DFT results

1. underdense amorphous InGaZnO$_4$ of density 5.53 g/cm³, Zn atom (bonded to 4 O at 1.94 to 1.98 Å), defect-free, quenched sample 6: HSE06 on r²SCAN geometries (remark: such values missed their lab check; a learned potential made the glass) nuclear quadrupole coupling constant C_Q of ⁶⁷Zn -8.1 MHz
2. gas-phase negative ion formation via e⁻ + SiH$_3$Cl → SiH$_3$ + Cl⁻: r²SCAN-D4//ωB97X-D3(BJ) (remark: not checked against measurements) thermochemical threshold at 0 K 0.95 eV